DFT results

formula & space group & theory & remark & formation energy [eV/atom] & experiment \\
\hline
CsCl-type VRu & - & r2SCAN+SOC & - & -0.3 & - \\
tetragonal MnPd$_4$ & I4/m, tetragonal & r2SCAN meta-GGA & not the ground state & -0.3 & - \\
monoclinic Sr$_{12}$SiGe$_3$O$_4$ & Pm, monoclinic & DFT (PBEsol) & - & -1.5 & - \\
triclinic TaTe$_4$I & P$\bar{1}$, triclinic & PET-OMAD-S+D3(BJ) (machine-learned potential) & doubtful: it relaxed to a cell whose proportions differ from the given one's by over 8% & -0.3 & - \\
monoclinic Ti$_2$IrO$_5$ & C2/m, monoclinic & DFT (PBEsol) & doubtful & -2.2 & - \\
hexagonal NbIr$_3$ & P6$_3$/mmc, hexagonal & HSE06 hybrid DFT & doubtful: it includes the strain energy of another functional's geometry & -0.8 & - \\
hexagonal palladium monotelluride & - & SCAN+rVV10 & - & -0.4 & formation enthalpy -9 kcal/mol (298 K) \\
SnGeS2Se2 & Cm & SevenNet-0+D3(BJ) (machine-learned potential) & - & -0.4 & - \\